Computed values

We ran DFT-PBEsol on MoSeO$_{4}$ (space group P2/m, #10) (5 GPa) and found that its density of states within about 0.4 eV of the Fermi level is 0.400 states/eV per atom and its largest spin moment on one atom is 0.954 μB.

When the lutetium indium oxide LuInO$_{3}$ (space group Pnma, #62) is calculated with HSE03, the computed smallest direct gap is 3.724 eV.

We ran PET-OMat-S (machine-learned potential) on the ytterbium hafnium tungsten oxide YbHfWO$_{6}$ (space group P4mm, #99) (remark: without LO-TO splitting) and found that its top optical phonon is 890 cm-1.

When cubic perovskite CsCdF3 (space group Pm-3m) (+2% biaxial strain in the (001) plane) is calculated with DFT-PBEsol, the density is 5.521 g/cm³, the mean distance to the nearest neighbour is 2.422 Å, the shortest distance from Cs to its first shell of neighbours is 3.163 Å, the longest distance from Cs to its first shell of neighbours is 3.215 Å and the strain normal to the (001) plane is -1.305 %. In experiments on unstrained CsCdF3 (perovskite (cubic), Pm-3m), the density is 5.639 g/cm³ (298 K, X-ray).